| compound | case | method | remark | result |
|---|---|---|---|---|
| Si(111) whose top-layer Si atoms each carry one H | etch step (*Si)SiBr3 + HF(g) + H2O(g) → *SiH + H2O(g) + SiBr3F(g) (HF breaking the last Si-Si back bond, with H2O as the proton's relay), surface unit cell of 1.15 nm² | ωB97M-V//r2SCAN+rVV10 | not checked against measurements | joint adsorption energy of both molecules prior to reaction, with negative values for bound states -0.71 eV; E_rxn, isolated reactants to isolated products -0.85 eV; reaction energy before product desorption, relative to the separated reactants -1.33 eV; total desorption energy of both volatile products 0.48 eV |
| silanol-terminated alpha-cristobalite SiO₂ (101) surface, 4.9 OH nm⁻², all single silanols | etch step (*CH2)(*O)2SiF + HF(g) + H2O(g) → (*O)2SiF2 + *CH3 + H2O(g) (HF breaking the Si-C back bond, with H2O as the proton's relay; CH2 in place of one of the site's O neighbours), surface unit cell of 1.63 nm² | RPBE//r2SCAN+rVV10 | not checked against measurements | joint adsorption energy of both molecules prior to reaction, with negative values for bound states -0.76 eV; E_rxn, isolated reactants to isolated products 0.19 eV; ΔE_rxn (separated reactants → separated products, most favourable site found) 0.18 eV; reaction energy before product desorption, relative to the separated reactants 0.02 eV; desorption energy of the volatile product 0.17 eV |